Simulation summary

## HfZr2Se2Te4 (Cm), 2D sheet, 1 layer
GAM results
work function Φ: 4.63 eV

## Ti2NbRh3 (P4/mmm)
DFT-HSE06 results
remark: doubtful: it includes the strain energy of another functional's geometry
E_f: -0.81 eV/atom

## RhPtAg (P4/nmm), Ni substituting for Pt, 25% Ni
DFT-r2SCAN results
a-axis lattice constant: 2.737 Å
c-axis length: 11.98 Å
average distance from the impurity site to the 12 nearest atoms: 2.740 Å
volume change per atom: -2.274 %

## BaRhTeO6(11-20) slab (P312), 7.8 Å film
DFT-HSE06 results
net spin moment: 0.11 μB/atom

## ordered Mg2IrGe0.5Si0.5 (P-6m2), Al(Ge) defect, 1 in 4
DFT-PBEsol results
mean density of states in a window of roughly ±0.4 eV centred on EF: 0.323 states/eV per atom

## CaSc2Pt3 (P4/mmm), Ni substituting for Pt (14-fold site), 1 in 12
DFT-r2SCAN results
a-axis lattice constant: 3.291 Å
c-axis length: 10.33 Å
average distance from the impurity site to the 14 nearest atoms: 3.004 Å
volume change per atom: -0.692 %

## TaRh2 (C2/m)
optPBE-vdW results
computed band gap Eg: 0.00 eV

## Sn6AsTe3S2 (C2/m)
DFT-PBEsol results
bulk modulus: 55 GPa

## ordered Hf0.5Ti0.5Se1.5Te0.5 (Pm), 2D sheet, 1 layer
HSE06+D3(BJ) results
remark: doubtful: it includes the strain energy of another functional's geometry
E_f: -1.09 eV/atom

## ordered Rb0.5K0.5PbI3 (R3), Te(I) defect (site 1 of 2), 1 in 18
vdW-DF-C09 results
remark: doubtful: it includes the strain energy of another functional's geometry
substitutional energy: 2.51 eV

## MnPtCuAl(110) slab (F-43m), 4.2 Å film
DFT-r2SCAN results
work function Φ: 4.37 eV

## davemaoite (calcium metasilicate) (Pm-3m), W(Si) defect, 1 in 8
DFT-PBEsol results
remark: doubtful: differences from other cells or methods may come from unequal k-meshes, smearings or other settings
largest local magnetic moment (spin contribution): 0.909 μ_B

## Ba2MgAu(11-20) slab (R3m), 14.2 Å film
SCAN+rVV10 results
remark: doubtful: it includes the strain energy of another functional's geometry
γ_surf: 0.53 J m⁻²

## Ba4Zn2In (R-3m), (10-11) surface, 9.8 Å film
BEEF-vdW results
remark: doubtful: it includes the strain energy of another functional's geometry
γ_surf: 0.32 J m⁻²

## Ta5W (Cmmm)
vdW-DF results
mean density of states in a window of roughly ±0.2 eV centred on EF: 1.129 states/eV per atom

## uranyl metaborate, 2D sheet
DFT-HSE06 results
IP: 9.31 eV

## Sc2WBiO8(010) slab (Cmmm), 6.9 Å film
DFT-r2SCAN results
mean density of states in a window of roughly ±0.2 eV centred on EF: 0.139 states/eV per atom

## Cs2IrCl4Br2(100) slab (I4/mmm), 14.8 Å film
DFT (LDA) results
mean density of states in a window of roughly ±0.2 eV centred on EF: 0.919 states/eV per atom
spin polarisation near the Fermi level: -59.98 %
largest local magnetic moment (spin contribution): 0.593 μ_B

## Mg2Co3CuO8 (R3m)
r²SCAN+rVV10 results
largest local magnetic moment (spin contribution): 0.571 μ_B

## ordered Hf0.75Ti0.25SeTe (P3m1), Sc(Hf) defect (next to 3 Se and 3 Te), 1 in 9
r²SCAN+D3(BJ)-ATM results
mean density of states in a window of roughly ±0.4 eV centred on EF: 0.261 states/eV per atom

## V7Ge (Pm-3), Al(Ge) defect, 1 in 4
MS0 results
mean density of states in a window of roughly ±0.4 eV centred on EF: 1.064 states/eV per atom

## MnFePd3Ni3 (P4mm), Ag substituting for Mn, 1 in 4
DFT-r2SCAN results
remark: doubtful: it includes the strain energy of another functional's geometry
substitutional energy: 1.48 eV

## Co4CuGa5(110) slab (P4/mmm), 6.0 Å film
DFT-r2SCAN results
remark: doubtful
computed band gap Eg: 0.00 eV

## PdNi3 (C2/m)
MEAM (force field) results
remark: without LO-TO splitting
highest phonon wavenumber at q = 0 (without LO–TO splitting): 277 cm^-1

## Ti4NiAgAl6 (Imm2), Ag(Ti) (q = 0) defect (next to 8 Al, 2 Ni and 2 Ti), 24-atom cell
DFT-PBEsol results
mean density of states in a window of roughly ±0.4 eV centred on EF: 0.703 states/eV per atom

## CdIn4Sb4S (Cm), Te(Sb) defect (site 4 of 4), 1 in 12
TPSS results
remark: doubtful: it includes the strain energy of another functional's geometry
substitutional energy: -0.18 eV

## Ca2Cu3O5(100) slab (Cmmm), 3.8 Å film
SevenNet-l3i5 (machine-learned potential) results
γ_surf: 0.98 J m⁻²

## Ba4MgIn(110) slab (P4/mmm), 6.0 Å film
EV93 results
remark: doubtful
mean density of states in a window of roughly ±0.2 eV centred on EF: 1.212 states/eV per atom

## HfCoGe(001) slab (Pnma), 7.1 Å film
vdW-DF-C09 results
remark: doubtful: it includes the strain energy of another functional's geometry
γ_surf: 2.73 J m⁻²

## Ti3InN (C2/m)
r²SCAN+SOC results
mean density of states in a window of roughly ±0.4 eV centred on EF: 0.636 states/eV per atom

## VNi7 (Fm-3m), neutral Ni vacancy (next to 12 Ni), 32-atom cell
DFT-r2SCAN results
remark: doubtful
mean density of states in a window of roughly ±0.4 eV centred on EF: 0.946 states/eV per atom
spin polarisation near the Fermi level: -66.04 %
net spin magnetisation per cell: 9.338 μ_B
largest local magnetic moment (spin contribution): 1.042 μ_B

## RhNbO4(001) slab (P2/c), 5.1 Å film
DFT-r2SCAN results
electron affinity χ: 5.25 eV